DFT results

Calculations on the aqueous cleavage of the Ge-Si bond of GeH-Si at a corner of a ten-atom cage cut from silicon and capped with H, as on a (111) face, with Si elsewhere (a cluster model of SiGe) by HF2⁻ (3 extra explicit H2O, [etchant] = 1 M, direct route, no adduct) with r2SCAN-D4/SMD//B3LYP-D4 (remark: this method missed its lab check; ωB97M-V's barriers for Ge and SiGe are far above those from measured etch rates) yield a Gibbs energy of activation at 25 °C taken as the largest increase from the reactants or any preceding minimum of 168.8 kJ mol⁻¹ and a log10(k_Eyring/s⁻¹) per bond at 25 °C with 1 mol/L etchant of -16.8. Calculations on the breaking of the B-F bond on acid hydrolysis of the [B(OH)₃-F]⁻ anion by H₃O⁺ in water (3 more waters included explicitly, 1 mol dm⁻³ etchant, proceeds dissociatively) with ωB97M-V/SMD//B3LYP-D4 (remark: this method missed its lab check) yield a Gibbs energy of activation at 25 °C taken as the largest increase from the reactants or any preceding minimum of 40.6 kJ mol⁻¹, a log10(k_Eyring/s⁻¹) per bond at 25 °C with 1 mol/L etchant of 5.7 and a log_10 of the second-order transition-state theory rate constant per bond in M⁻¹ s⁻¹ (25 °C, dilute limit) of 8.0. Calculations on neutral Sn–O bond hydrolysis in Sn(OH)₃–OSn(OH)₃ (SnO₂ cluster model) in water (1 further explicit water, in pure water, hydrolysis) with ωB97M-V/SMD//B3LYP-D4 (remark: this method missed its lab check; the metal has fewer neighbors than in many solids, so may react far more easily than its film; the metal may hold too few waters; ωB97M-V's barriers on metals are below measured ones; forms with a further bridge, which can be much lower, were left out) yield a Gibbs energy of activation at 25 °C taken as the largest increase from the reactants or any preceding minimum of 31.9 kJ mol⁻¹ and a log₁₀(k_TST/s⁻¹) per bond (pure H₂O, 25 °C) of 7.2. With r2SCAN-D4/SMD//B3LYP-D4, we obtain for Sc-N bond breaking by acid hydrolysis (H₃O⁺, aqueous) in the Sc(OH)₂(H₂O)-NHSc(OH)₂(H₂O) cluster model of ScN (3 additional explicit water molecules, 1 M etchant, hydrolysis) (remark: this method missed its lab check; the metal has fewer neighbors than in many solids, so may react far more easily than its film; the metal may hold too few waters; ωB97M-V's barriers on metals are below measured ones; forms with a further bridge, which can be much lower, were left out) a Gibbs energy of activation at 25 °C taken as the largest increase from the reactants or any preceding minimum of 51.5 kJ mol⁻¹ and a log10(k_Eyring/s⁻¹) per bond at 25 °C with 1 mol/L etchant of 3.8. Calculations on the aqueous cleavage of the Si-O bond of Si(OH)3-OH by F⁻ with NH4⁺ (reactants plus 3 explicit H2O, preformed etchant complex conc. 1 M, associative mechanism) with ωB97M-V/SMD//B3LYP-D4 (remark: this method missed its lab check) yield a Gibbs energy of activation at 25 °C taken as the largest increase from the reactants or any preceding minimum of 50.7 kJ mol⁻¹ and a log10 of the Eyring rate constant per bond (s⁻¹) at 25 °C and 1 M preassociated etchant of 3.9. With PBE0-D3(BJ)/SMD//B3LYP-D4, we obtain for the wet-etch step in which HCl in water breaks the Si-O bond of the SiO₂ cluster model Si(OH)₂F-OSi(OH)₃ (reactants plus 3 explicit H2O, preformed etchant complex conc. 1 M, associative mechanism) (remark: this method missed its lab check) a Gibbs energy of activation at 25 °C taken as the largest increase from the reactants or any preceding minimum of 91.7 kJ mol⁻¹ and a log10 of the Eyring rate constant per bond (s⁻¹) at 25 °C and 1 M preassociated etchant of -3.3. Calculations on the wet-etch step in which HCl in water breaks the Si-O bond of the SiO₂ cluster model Si(OSiH₃)₃-OH (adduct-free direct pathway, 1 M etchant as a preformed complex, 3 added explicit waters) with r2SCAN-D4/SMD//B3LYP-D4 (remark: this method missed its lab check) yield a Gibbs energy of activation at 25 °C taken as the largest increase from the reactants or any preceding minimum of 88.9 kJ mol⁻¹ and a log10 of the Eyring rate constant per bond (s⁻¹) at 25 °C and 1 M preassociated etchant of -2.8. Calculations on the aqueous cleavage of the Si-O bond of Si(OH)2F-OSiH3 (a cluster model of SiO2) by F⁻ with NH4⁺ (3 further explicit waters, etchant at 1 mol/L, its parts already together, associative path) with PBE0-D3(BJ)/SMD//B3LYP-D4 (remark: this method missed its lab check) yield a Gibbs energy of activation at 25 °C taken as the largest increase from the reactants or any preceding minimum of 60.5 kJ mol⁻¹ and a log10 of the Eyring rate constant per bond (s⁻¹) at 25 °C and 1 M preassociated etchant of 2.2.